Computed values

Q: What does GGA-PBE give for a neutral interstitial hydrogen atom in tetragonal Ge5 Hf1 N8 (I-4, tetragonal) (28-atom supercell, elemental reference states) (remark: doubtful: it includes the strain energy of another functional's geometry)?
A: The energy of formation is 0.9 eV.

Q: What does r²SCAN give for Ni2B (I4/mcm)?
A: The N(E) within ~0.4 eV of EF is 0.625 states/eV per atom.

Q: What does MACE-MPA-0 (machine-learned potential) give for rhombohedral Ga3 O6 Sc1 (R3, rhombohedral)?
A: The GH is 74.68 GPa, the modulus of elasticity (Hill average) is 197.0 GPa, the frequency of the highest optical mode at Γ in the computed cell is 636.6 1/cm, the mixing enthalpy with respect to R-3c Sc₂O₃ and R-3c Ga₂O₃ is 25.08 meV/atom, the Poisson's ratio νH in the Hill approximation is 0.319 and the speed of sound (longitudinal, polycrystalline) is 7.113 km s⁻¹.

Task: estimate the PET-MAD-S 1.6 (machine-learned potential) result for As substituting for Te (site 3 of 3) in Hf2SeTe3 (P3m1) (1 in 12) (remark: doubtful: it includes the strain energy of another functional's geometry).
Answer: substitutional energy 0.5 eV

Task: estimate the GGA-PBE result for orthorhombic Cu1 Sn4 (110) (Ccce, orthorhombic) (11.1-Å-thick slab).
Answer: N(E) within ~0.2 eV of EF 0.462 states/eV per atom

Q: What does GGA-PBE give for germanium replacing phosphorus (site 1 of 5) in monoclinic Al1 In4 P5 (Cm, monoclinic) (on 1 of 15 sublattice sites)?
A: The a-axis length is 7.180 angstrom, the b-axis length is 4.149 angstrom, the cell parameter along the c axis is 17.18 angstrom, the average nearest-neighbor distance at the 4-coordinate dopant site is 2.603 angstrom and the volumetric strain based on volume per atom is 0.823 %.

Q: What does rev-vdW-DF2 give for orthorhombic C3 Hf2 Ta1 (Immm, orthorhombic)?
A: The N(E) within ~0.2 eV of EF is 0.222 states/eV per atom.

Q: What does HSE06@PBE give for trigonal Al1 Ga1 N2 (11-20) (P3m1, trigonal) (6.3-Å-thick slab)?
A: The conduction band minimum below the vacuum level is 3.3 eV.

Task: estimate the MACE-MPA-0 (machine-learned potential) result for trigonal Cu4 Na1 O3 S1 (P3m1, trigonal).
Answer: bulk elastic modulus 67 GPa

Task: estimate the rSCAN result for a sheet of Ge2Sb2Se5 (P-3m1) (2 layers).
Answer: ionisation energy 5.1 eV

Q: What does GGA-PBEsol give for SnSi2Ge3 (I-4m2)?
A: The ΔHf is 0.1 eV atom⁻¹.

Task: estimate the PET-OMat-S (machine-learned potential) result for trigonal Ge3 Si1 (P3m1, trigonal).
Answer: atomic volume 23 Å^3/atom

Task: estimate the GGA-PBEsol result for rhombohedral Re1 Ru1 (R-3m, rhombohedral).
Answer: atomic volume 14 Å^3/atom

Task: estimate the PBEsol+SOC result for hexagonal Ag1 Zn2 (P6₃/mmc, hexagonal) (remark: doubtful: the k-mesh, or the interpolation on it, may be too coarse).
Answer: N(E) within ~0.4 eV of EF 0.206 states/eV per atom

Task: estimate the HSE result for the (10-11) facet of rhombohedral Sc₂O₃ (scandium oxide) (R-3c, rhombohedral) (8.8-Å-thick slab).
Answer: calculated bandgap energy 5.0 eV
Measurements on bulk Sc2O3 (cubic, Ia-3) find a band gap of 6.0 eV.

Task: estimate the r²SCAN result for a neutral interstitial hydrogen atom in orthorhombic K₂NiF₄ (potassium tetrafluoronickelate(II)) (Fmmm, orthorhombic) (28-atom supercell, elemental reference states) (remark: doubtful: it includes the strain energy of another functional's geometry).
Answer: energy of formation 2.8 eV

Task: estimate the GGA-PBEsol result for aluminum replacing cadmium (site 1 of 5) in monoclinic Cd5 Hg1 S6 (Pm, monoclinic) (on 1 of 10 sublattice sites).
Answer: calculated largest energy gap near the Fermi level 0.718 eV and calculated highest occupied to lowest unoccupied eigenvalue gap 0.000 eV

Q: What does optB88-vdW give for an ultrathin sheet of monoclinic Mo2 S1 Te7 W2 (Pm, monoclinic) (number of layers: 1) (remark: doubtful)?
A: The electron work function is 4.5 eV.

Q: What does PBEsol+D3(BJ) give for the (110) facet of GaP (gallium phosphide) (9.6-Å-thick slab)?
A: The γ_surf is 1.2 J/m2.
Experimentally, it has a surface energy of 0.94 J/m² ((110) face, fracture energy, fracture experiments).

Task: estimate the PBE+D3(BJ) result for bismuth replacing titanium in 1T-titanium diselenide (on 1 of 9 sublattice sites).
Answer: substitutional energy 3.6 eV

Task: estimate the GGA-PBE result for the (100) surface of VCoNiSi6 (I4mm) (5.4 Å film) (remark: doubtful: the cell's symmetry or starting geometry may have kept it from a lower structure).
Answer: electron work function 4.6 eV

Task: estimate the GGA-PBEsol result for a neutral Nb vacancy in Ta3NbC4 (I4/mmm) (32-atom cell, from the pure elements) (remark: doubtful).
Answer: energy of formation 4.7 eV

Task: estimate the GGA-PBE result for the (110) surface of AlSb (F-43m) (19.6 Å film) (remark: doubtful: it includes the strain energy of another functional's geometry).
Answer: γ_surf 0.6 J/m2

Q: What does LDA give for monoclinic In1 O3 Sc1 (100) (C2/m, monoclinic) (11.5-Å-thick slab)?
A: The ionisation energy is 6.3 eV.

Task: estimate the PBE+D3(BJ) result for a neutral Se vacancy in rock-salt BaSe (Fm-3m) (32-atom cell, Ba-rich) (remark: doubtful: it includes the strain energy of another functional's geometry).
Answer: energy of formation 0.5 eV

Q: What does SevenNet-0 (machine-learned potential) give for ScInAl2O6 (R3)?
A: The atomic volume is 10 Å^3/atom.

Q: What does HSE give for the (001) surface of rock-salt PbTe (Fm-3m) (16.4 Å film)?
A: The ionisation energy is 5.0 eV.
Experiment gives PbTe (Fm-3m) an ionisation energy of 4.9 eV (photoemission threshold).

Task: estimate the LDA result for S substituting for P in Pd3In2PCl (R3m) (1 in 4).
Answer: N(E) within ~0.4 eV of EF 0.410 states/eV per atom

Q: What does r²SCAN give for rhombohedral Hf1 Se4 Zr1 (R-3m, rhombohedral)?
A: The a-axis length is 4.995 angstrom, the cell parameter along the c axis is 18.53 angstrom, the mass density is 7.285 g/cc, the mean NN distance is 2.668 angstrom and the minimum interatomic distance is 2.643 angstrom.

Task: estimate the PET-OMat-S (machine-learned potential) result for tetragonal Al2 Pd3 (110) (I4/mmm, tetragonal) (6.5-Å-thick slab).
Answer: γ_surf 1.2 J/m2

Q: What does PET-OMat-S (machine-learned potential) give for orthorhombic Co1 Ge3 Pd2 Ti3 (Amm2, orthorhombic)?
A: The bulk elastic modulus is 150 GPa.

Task: estimate the GGA-PBE result for a neutral interstitial hydrogen atom in tetragonal Fe (iron) (I4/mmm, tetragonal) (32-atom supercell).
Answer: DOS spin polarization near EF 1.45 % and net magnetic moment of the simulation cell (spin only) 0.535 μB